Q: What does r2SCAN+rVV10 give for AsINa4 in No. 123?
A: The volume is 30.4 Å³/atom.